Compound; Case; Method; Remark; log10 of the uptake rate ratio of Ru(0001) to SiOCH at 150 °C
uncovered Ru(0001) compared with a SiOCH surrogate, methylated amorphous SiO2 carrying 2.8 Si-bound CH3 and 1.4 OH per nm²; "initial uptake of (benzene)(1,3-cyclohexadiene)ruthenium after the inhibitor (dimethylamino)trimethylsilane (100 Pa; a full layer wherever it stays), at 10 Pa precursor"; transition-state theory on optB88-vdW//r2SCAN+rVV10 (no better than guessing on published processes); "r2SCAN+rVV10 missed its lab check on sticking probabilities; first steps on ideal surfaces, not a film's selectivity; one patch of a glass that a learned potential made; the slab may have a lower form; this approach missed its lab check on selectivity; uptake on Ru(0001) may be too high; uptake on SiOCH may be too low"; 15.4